Calculated properties

## CaMgLa2 in P4/mmm
PBEsol results
density of states within about 0.2 eV of the Fermi level: 1.036 states/eV per atom
mean Fermi velocity: 2.680 10⁵ m/s
shear modulus (Hill average): 15.05 GPa
Young's modulus (Hill average): 38.17 GPa
elastic constant C11: 42.37 GPa
elastic constant C12: 23.51 GPa

## WFe4Zn in F-43m, neutral Zn vacancy, 24-atom cell, from the pure elements
r2SCAN results
formation energy: 2.65 eV

## B2 Fe1 Nb2 in P4/mbm, Fe_Nb⁰, 30 atoms per supercell
r²SCAN+rVV10 results
density of states within about 0.4 eV of the Fermi level: 0.386 states/eV per atom
spin polarisation near the Fermi level: 10.17 %
net spin moment of the cell: 14.99 μB
largest spin moment on one atom: 2.796 μB

## Y2LuAlO6 in R-3, Hf substituting for Y, 1 in 8
PBEsol results
calculated widest gap near the Fermi level: 3.197 eV
calculated gap between filled and empty levels: 0.695 eV

## Al5 Ni1 Sc3 in P6̄2m
optB86b-vdW results
calculated band gap: 0.00 eV

## Ag1 Ga1 Se1 Te1 in I2₁2₁2₁, P_Te, 1 out of 8
PBEsol results
substitution energy: 0.77 eV

## In2 N1 Ti2 in R3̄m, Nᵢ⁰, 35 atoms per supercell
r²SCAN+D3(BJ)-ATM results
density of states within about 0.4 eV of the Fermi level: 0.457 states/eV per atom

## Al2 Ba1 Sn2 in P4/nmm, Sn_Al⁰ (4-fold site), 30 atoms per supercell
PBEsol results
density of states within about 0.4 eV of the Fermi level: 0.380 states/eV per atom

## Nb2MoO8 in P1, Zr substituting for Nb (site 2 of 2), 1 in 6
r2SCAN results
remark: doubtful
substitution energy: 0.31 eV

## AgCuF6 in P312, neutral Ag interstitial, 24-atom cell
r2SCAN results
net spin moment of the cell: 1 μB
largest spin moment on one atom: 1.002 μB

## Au3 Mg1 Pd3 in P6₃/m
WC results
remark: doubtful: it includes the strain energy of another functional's geometry
formation energy: -0.31 eV per atom

## Pt7 Rh4 Ru1 in P3̄m1
LDA results
density of states within about 0.4 eV of the Fermi level: 1.455 states/eV per atom

## ordered In₀.₆₂₅Al₀.₃₇₅N in Pm
r2SCAN results
calculated widest gap near the Fermi level: 1.170 eV
calculated gap between filled and empty levels: 1.170 eV

## Si2 Sn1 in P2/m, Si_Sn⁰ (next to 2 Si and 2 Sn), 24 atoms per supercell
HSE06 results
calculated widest gap near the Fermi level: 0.581 eV
calculated gap between filled and empty levels: 0.581 eV

## Ge3 Sc5 in Fmmm, Zr_Sc (14-fold site), 1 out of 20
PET-OMat-S (machine-learned potential) results
substitution energy: 0.26 eV

## Au8 Ge1 in I4/mmm
HSE06 results
remark: doubtful
density of states within about 0.2 eV of the Fermi level: 0.239 states/eV per atom

## MgCrO3 in R-3, (0001) surface, 9.1 Å film
HSEsol results
remark: doubtful: it includes the strain energy of another functional's geometry
surface energy: 0.57 J/m²

## Sc4InS2 in Cmcm, neutral Sc vacancy (10-fold site), 28-atom cell
r2SCAN results
density of states within about 0.4 eV of the Fermi level: 0.635 states/eV per atom

## Cs2 Se4 Sr1 Zn2 in C2/m, (110) surface, slab thickness = 12.2 Å
r2SCAN results
calculated band gap: 2.53 eV

## Br1 Cs2 I3 Sn1 in Immm, (100) surface, slab thickness = 5.8 Å
r2SCAN results
calculated band gap: 1.99 eV

## Ca3Mg2In2 in Immm, (010) surface, 10.0 Å film
HSE12s results
work function: 3.52 eV

## CrMoAs2 in Pmc21, (010) surface, 18.7 Å film
r2SCAN results
mean distance to the nearest neighbour: 2.441 Å
distance between the film's outermost nuclei: 17.45 Å
shortest distance between two atoms: 2.394 Å

## Ni7 Ru1 in Fm3̄m, Mn_Ru, 1 out of 4
MACE-MPA-0 (machine-learned potential) results
substitution energy: -1.00 eV

## Gd1 Mn3 O12 V4 in Im3̄, Ni_Mn, 1 out of 6
HSE06 results
remark: doubtful: the cell isn't fully relaxed
substitution energy: 2.39 eV

## Cd2 Mg1 O4 Zn1 in Pmmm
MS-B86bl results
formation energy: -1.26 eV per atom

## Mg1 Mo1 Pd6 in P4/mmm, Cu_Pd (next to 4 Mo and 8 Pd), 1 out of 24
PBEsol results
density of states within about 0.4 eV of the Fermi level: 0.580 states/eV per atom
spin polarisation near the Fermi level: 3.62 %
net spin moment of the cell: 0.548 μB
largest spin moment on one atom: 0.109 μB

## Ag1 As1 Ca1 O4 in I4̄, (100) surface, slab thickness = 13.9 Å
HSE06 results
calculated band gap: 3.31 eV

## Al1 Ca1 Ga2 Pd4 in R3̄m, Al_Ga⁰, 32 atoms per supercell
r²SCAN-L results
density of states within about 0.4 eV of the Fermi level: 0.338 states/eV per atom

## Co2 S6 Ta9 in P6̄2m, Fe_Co, 1 out of 4
MACE-MPA-0 (machine-learned potential) results
substitution energy: 0.24 eV

## RbSb in P212121, (001) surface, 12.7 Å film
HISS results
electron affinity: 1.10 eV

## 1T-Li₂NiO₂, (0001) surface, slab thickness = 14.8 Å
PBEsol+DMFT results
largest lasting moment of a d shell in the paramagnet: 1.891 μB
largest instantaneous moment of a d shell: 1.918 μB

## As1 Ga2 In1 N2 in Imm2, V_Ga⁰ (next to 2 N), 30-atom supercell, referenced to the pure elements
PBEsol results
formation energy: 0.06 eV